{"formula": "model SiOCH: methylated a-SiO2, 2.8 Si-CH3 nm⁻², 1.4 OH nm⁻²", "case": "reaction OH* + BuSH → SBu* + H2O (BuSH = butanethiol), 1.45 nm² cell, gas at 10 Pa", "xc": "transition-state theory on ωB97M-V//r²SCAN+rVV10", "remark": "r2SCAN+rVV10 missed its lab check on sticking probabilities; one patch of a glass that a learned potential made; the slab may have a lower form; with estimated vibrations", "Arrhenius E_a of the reaction from the adsorbed state at 250 °C [eV]": 1.77, "log10[k(250 °C)/s⁻¹] for the adsorbed precursor state reacting": -5.5, "log10 of the backward rate constant (s⁻¹) at 250 °C": 2.8, "log10 of the reaction probability at 250 °C": -16.2}